compound	system	theory	remark	result
initially bare Au(100), after adsorbing 5.9 I per nm²	reaction HI(g) → I(surface) + 1/2 H2(g), 1.34 nm² cell	rev-vdW-DF2//r2SCAN+rVV10	r2SCAN+rVV10 missed its lab check	coverage-averaged reaction energy, 0 → this coverage -1.20 eV
initially bare Si(100), with buckled dimers (p(2×2)), after adsorbing 1.7 S per nm²	reaction H2S(g) → S(surface) + H2(g), 1.18 nm² cell	rev-vdW-DF2//r2SCAN+rVV10	r2SCAN+rVV10 missed its lab check on metals	coverage-averaged reaction energy, 0 → this coverage -1.57 eV
mixed H/F-terminated Ge(111), made from the one-H-per-top-Ge-atom surface by replacing 4.8 H per nm² with F	reaction H(surface) + 1/2 F2(g) → F(surface) + 1/2 H2(g), 1.25 nm² surface cell	HSE06//r2SCAN+rVV10	r2SCAN+rVV10 missed its lab check on metals	coverage-averaged reaction energy, 0 → this coverage -3.05 eV
initially bare tetragonal SrTiO3(001), TiO2-ended, after adsorbing 5.0 HBr per nm²	reaction HBr(g) → HBr(surface, split or whole), 1.21 nm² cell	rev-vdW-DF2//r2SCAN+rVV10	not checked against measurements; a rebuilt layer, which a real surface needn't reach	coverage-averaged reaction energy, 0 → this coverage -1.56 eV; avg. reaction energy, initial coverage 2.5 nm⁻², final coverage as stated -1.43 eV
initially clean MgO(100) with 8.5 adsorbed HBr molecules per nm²	reaction HBr(g) → HBr(surface, split or whole), 1.41 nm² surface cell	rev-vdW-DF2//r2SCAN+rVV10	not checked against measurements; a rebuilt layer, which a real surface needn't reach	avg. reaction energy, initial coverage 5.7 nm⁻², final coverage as stated -1.21 eV
hexagonal 4H-SiC(11-20), initially bare, with I adsorbed at 7.5 per nm²	reaction I(g) → I(surface), 1.07 nm² surface cell	HSE06//r2SCAN+rVV10	r2SCAN+rVV10 missed its lab check on metals	coverage-averaged reaction energy, 0 → this coverage -1.89 eV